Calculations on Zr$_{2}$AgAl (Pmmm, No. 47) with r²SCAN yield a principal EFG component V$_{zz}$ at the Al site of -2.28 ×10²¹ V/m², a η$_{Q}$(Al) of 0.30, a magnitude of the Al quadrupole coupling constant of 8.09 MHz and a highest pure quadrupole resonance frequency of aluminum of 2.39 MHz.